## A-La2O3, interstitial Ag (Ag_{i})
HSE results
remark: a lower state may be missing; this method missed its lab check on levels
emission linewidth at 300 K for electron capture by the +2 charge state: 0.64 eV

## wurtzite AlN co-doped with Zn (8.33% of cation sites) and Hf (8.33% of cation sites), (0001) film, in-plane biaxial strain -3%, a single quasi-random Al40Zn4Hf4N48 configuration
r²SCAN+rVV10 results
effective number of nearest neighbors of Al: 4.0
average bond length of Al: 1.867 Å
effective number of nearest neighbors of Zn: 4.0
average bond length of Zn: 2.002 Å
effective number of nearest neighbors of Hf: 4.0
average bond length of Hf: 2.012 Å

## amorphous InGaZnO_x (In/Ga/Zn molar ratio 1/2/1), O atom (bonded to 1 In, 2 Ga and 1 Zn; 3.33 Å from the defect) at an O vacancy (charge 0; the missing O was bonded to 1 In and 2 Ga; nearest metals In at 1.6 Å, Ga at 1.7 Å, Ga at 2.9 Å, In at 3.1 Å and Zn at 3.4 Å)
HSE06 on r²SCAN geometries results
remark: such values missed their lab check; a learned potential made the glass; includes a lasting rearrangement of the glass
¹⁷O quadrupole coupling constant (C_Q): -1.77 MHz

## MnP-type RhSi(011) slab in which one Rh atom 0.5 Å below the Si-terminated surface is replaced by N, N relaxes to an off-site position, axes chosen so that b < a < c
BEEF-vdW on rescaled rev-vdW-DF2 geometries results
remark: the same calculation in rev-vdW-DF2 missed its lab check on pure metals
substitutional incorporation energy (N source: gaseous NH3 minus 3/2 H2, Rh sink: crystalline Rh): 2.93 eV
seg. energy (ref. like site at depth 3.3 Å, negative favors this site): -0.59 eV

## amorphous In2O3, O atom (neighbours In at 2.08 Å (which has 5 O), In at 2.15 Å (5 O), In at 2.22 Å (5 O)), defect-free, quenched sample 3, 1 eV broadening, energy scale calibrated to ZnO's measured peak
r²SCAN with a full core hole results
remark: not checked against measurements; a learned potential made the glass
peak absorption cross section at the oxygen K edge (1st peak out of 4): 1.07 Mb
maximum cross-section σ_max of O K-edge absorption peak 2 of 4: 0.67 Mb
O K-edge XAS peak height (absolute cross section, 3rd of 4 peaks): 0.42 Mb
peak absorption cross section σ_peak at the oxygen K edge (4th peak out of 4): 0.39 Mb

## Ti(N(CH3)2)(NH2)(ad) → Ti(NH2)(ad) + N(CH3)2(ad) on TiN(100) (N/Ti termination)
harmonic transition-state theory on RPBE//rev-vdW-DF2 results
decadic logarithm of the forward rate coefficient in s⁻¹ at 200 °C: -8.1
decadic logarithm of the forward rate coefficient in s⁻¹ at 300 °C: -4.4
decadic logarithm of the forward rate coefficient in s⁻¹ at 400 °C: -1.9
log10(k_rev/s⁻¹) at 300 °C, per site at unit coverages: 7.9

## alpha-Nb2C in Pnma, r2SCAN-optimized geometry with lattice parameters b < c < a
HSE06 + Boltzmann transport with a constant mean free path results
remark: the same calculation in r2SCAN missed its lab check
apparent carrier conc. n_Hall at 295 K (from magnitude of avg. RH): 0.420 ×10²² cm⁻³
μ_Hall/ℓ (T = 295 K, MFP ℓ in nm): 3.80 cm²/Vs

## wurtzite GaN with Ca on 8.33% of the cation sites and Sn on 8.33% of the cation sites, stress-free, one quasi-random Ga40Ca4Sn4N48 cell, single domain
HSE results
remark: not checked against measurements
elastic constant C11: 311 GPa
elastic constant C12: 123 GPa
elastic constant C13: 101 GPa
elastic constant C33: 317 GPa
elastic constant C44: 84 GPa

## GaP in F-43m, Lomer dislocation, Burgers vector 1/2⟨110⟩, line along ⟨110⟩, glide plane (001), core structure: 5/7 ring, dipole array with cores 19 Å apart
r²SCAN results
remark: the same calculation in HSE06 missed its lab check; the crystal between the cell's cores is strongly sheared
highest occupied level relative to the bulk VBM, over both cores (bulk band gap 1.85 eV): 0.34 eV
lowest unoccupied level relative to the bulk VBM (over both cores, bulk band gap 1.85 eV): 1.14 eV

## Ni2Si in Pnma, C-for-Si substitution (CSi)
r²SCAN + defect scattering theory results
remark: not checked against measurements
orientationally averaged specific residual resistivity (dilute limit): 14.8 μΩ cm per at.%
Δρ0,a/c in the dilute limit: 14.6 μΩ cm per at.%
specific residual resistivity along the b axis (dilute limit): 14.8 μΩ cm per at.%
Δρ0,c per at.% in the dilute limit: 14.9 μΩ cm per at.%

## low-density a-InGaZnO4 (ρ = 5.24 g/cm³), O atom (bonded to 2 In and 2 Zn at 1.88 to 2.27 Å), undefected host, quenched structure no. 5
LAK on r²SCAN geometries results
remark: such values missed their lab check; a learned potential made the glass
¹⁷O quadrupole coupling constant (C_Q): -0.63 MHz

## amorphous InGaZnO_x (In/Ga/Zn molar ratio 2/2/1), O atom (bonded to 2 In and 2 Zn; 3.08 Å from the defect) at interstitial H (charge -1; as a hydroxyl; nearest metals Zn at 2.5 Å, In at 2.7 Å, In at 2.8 Å, Ga at 2.9 Å and Zn at 2.9 Å)
r²SCAN results
remark: not checked against measurements; a learned potential made the glass; it may ionize in a larger cell; metals trap two of the electrons, and in HSE06 such forms are almost never as stable as charge +1; includes a lasting rearrangement of the glass; without the cell's charged background, about 0.2 eV higher per unit of positive charge; with the core hole its sign may differ
O 1s BE shift (initial state only) vs. mean O BE of the defect-free film: 0.24 eV
initial-state O 1s core-level shift (CLS) from the same atom's binding energy in the pristine structure: 0.12 eV

## wurtzite ZnO with Ca on 25% of the cation sites, (0001) film at 0% biaxial strain, one quasi-random Zn36Ca12O48 cell
GGA-PBEsol results
remark: not checked against measurements
static dielectric constant perpendicular to c at fixed strain: 9.07
ε∥(0) for E ∥ c at fixed strain: 11.02

## amorphous In-Ga-Zn oxide (In:Ga:Zn = 5:1:3), O atom (bonded to 2 In and 1 Ga; 2.85 Å from the defect) at an O vacancy holding two H (charge +2; as one H on metal and a hydroxyl; the missing O was bonded to 2 In and 1 Zn; nearest metals In at 2.0 Å, In at 2.1 Å, Zn at 2.3 Å, In at 3.2 Å and Zn at 3.3 Å)
HSE06 on r²SCAN geometries results
remark: such values missed their lab check; a learned potential made the glass
¹⁷O quadrupole coupling constant (C_Q): 4.52 MHz

## HfSiO4 in I4_1/amd, Si vacancy (VSi), defect charge of -4
r²SCAN results
remark: such values missed their lab check
initial-state O 1s core-level binding energy shift relative to the pristine crystal, averaged over 4 atoms at 1.8 Å from the defect center (lower value of 2 inequivalent site types at that distance): -2.09 eV
oxygen 1s initial-state chemical shift in binding energy, referenced to the perfect lattice and averaged over the 2 atoms in the higher-valued of 2 distinct sets lying 1.8 Å from the centre of the defect: -2.06 eV
initial-state O 1s core-level binding-energy shift relative to the perfect crystal, averaged over 2 atoms 3.5 Å from the defect center: -2.70 eV
initial-state O 1s core-level binding-energy shift relative to the perfect crystal, averaged over 2 atoms 4.1 Å from the defect center: -0.90 eV
initial-state O 1s core-level binding energy shift relative to the pristine crystal for an atom 4.3 Å from the defect center: -1.01 eV

## the gas-phase reaction Ti(OH)4 → Ti(OH)3 + OH
PBE0-D3(BJ) results
remark: not checked against measurements
reaction enthalpy for bond cleavage at 298 K: 427.0 kJ/mol
reaction entropy at a temperature of 298 K and a pressure of 1 bar: 158 J/(mol K)

## surface reaction CH2NCH2_ads → CH2NCH_ads + H_ads on NiSi(111), Ni/Si termination
r²SCAN+rVV10//rev-vdW-DF2 results
remark: not checked against measurements
ΔEr (each adsorbed species calculated separately): 0.05 eV

## amorphous InGaZnO_x (In/Ga/Zn molar ratio 3/1/2), O atom (bonded to 2 In and 1 Ga; 3.06 Å from the defect) at an O vacancy holding two H (charge 0; as two H on metals; the missing O was bonded to 4 In; nearest metals In at 1.9 Å, In at 2.2 Å, In at 2.4 Å, In at 2.4 Å and Ga at 3.4 Å)
r²SCAN results
remark: not checked against measurements; a learned potential made the glass; with the core hole its sign may differ
O 1s BE shift (initial state only) vs. mean O BE of the defect-free film: -0.13 eV
initial-state O 1s core-level shift (CLS) from the same atom's binding energy in the pristine structure: 0.25 eV

## RuF5 + Al(CH3)3 → Ru(CH3)F4 + Al(CH3)2F (gas-phase ligand exchange)
PBE0-D3(BJ)//ωB97X-D3(BJ) results
remark: not checked against measurements
enthalpy of reaction at 298 K: -287.8 kJ/mol

## gas-phase dissociative electron attachment e⁻ + ZrF4(SMe2) → ZrF4⁻ + Me2S
r²SCAN-D4//ωB97X-D3(BJ) results
remark: not checked against measurements
Eth (thermochemical, 0 K): 0.16 eV

## gaseous Rh(hfac)(C2H4)⁻, doublet, anion of: (ethylene)(hexafluoroacetylacetonato)rhodium
ωB97X-D3(BJ) results
net Hirshfeld charge on the Rh atom: 0.12 e
Hirshfeld charge on the hexafluoroacetylacetonato ligand: -0.70 e
net charge on the bound ethylene molecule from Hirshfeld population analysis: -0.43 e
Hirshfeld spin density on Rh: 0.92
Hirshfeld spin population on the hexafluoroacetylacetonato ligand: 0.04
Hirshfeld spin population on the ethylene ligand: 0.05

## dimer-reconstructed clean (100) surface of germanium, p(2×2) with buckled dimers, etch step Cl2(g) → 2 Cl (each on 1 Ge) (Cl2 breaking its Cl-Cl bond), surface unit cell of 1.28 nm²
RPBE//r²SCAN+rVV10 results
remark: not checked against measurements
reaction energy from the separated reactants to the product: -3.48 eV

## second intermediate in the aqueous cleavage of the Ge-O bond of Ge(OH)F2-OGe(OH)3 (a cluster model of GeO2) by acid hydrolysis with H3O⁺, 3 further explicit waters, etchant at 1 mol/L, associative path; at this point: adduct
B3LYP-D4/C-PCM results
distance between the central Ge and the leaving O: 1.833 Å

## solid Au(PF3)Cl, molecular crystal, space group Pnma, 4 formula units per primitive cell
r²SCAN+rVV10//rev-vdW-DF2 results
remark: the same calculation in rev-vdW-DF2 missed its lab check on differences between like compounds; melting and decomposition are ignored
log₁₀(P_sat/Pa) at 0 °C: -3.6
log₁₀(P_sat/Pa) at 25 °C: -2.1
log₁₀(P_sat/Pa) at 50 °C: -0.9
log₁₀(P_sat/Pa) at 100 °C: 1.1
sublimation point at 1 Torr: 404 K